La2Zn2O5 (space group Pnma)
functional: Meep, on r2SCAN with the gap of HSE06
efficiency of one zone of a flat lens at a wavelength of 365 nm: 65.3 %

(10-11)-oriented RbLi6NbO6 surface (space group R-3m)
functional: DFT-r2SCAN
remark: may be polar
surface energy γ: 0.96 J m⁻²

Mg6SiO8 (space group Fm-3m), start: r²SCAN
functional: GW (G0W0 from r2SCAN)
calculated energy gap: 8.45 eV

ferroelectric LiNbO3 (space group R3c)
functional: DFT-r2SCAN
calculated energy gap: 4.00 eV
measured: band gap 4.0 eV (approximate)

Ca3MgSe4 (space group Cmmm)
functional: r2SCAN+rVV10
V/N: 24.4 A^3/atom

Zn2InSbO6 (space group R3)
functional: Boltzmann equation in the hybrid HSE06
relative coherence contribution to the lattice thermal conductivity at 300 K (BTE, HSE06): 8.00 %
κL anisotropy (max/min) at 300 K from the HSE06 phonon BTE: 1.05
κL along the lowest-κL direction (HSE06, 300 K): 4.85 W m-1 K-1
phonon ⟨Γ/ω⟩ at 300 K (HSE06, BTE): 2.70 %
direction-averaged lattice thermal conductivity κ_lat at 300 K from the HSE06 phonon BTE: 5.01 W m-1 K-1

MnSnF6 (space group R-3)
functional: DFT-r2SCAN
density ρ: 4.13 g/cm^3
formation energy ΔEcp relative to the most competing phases: -89 meV/atom
E_coh: 4.29 eV per atom
measured: density 3.99 g/cm³ (LiSbF6 type, from X-ray cell)

CdI2-type MgI2 (space group P-3m1)
functional: HSE06+D3
ΔHf: -1.22 eV per atom
measured: formation enthalpy -364 kJ/mol (298 K)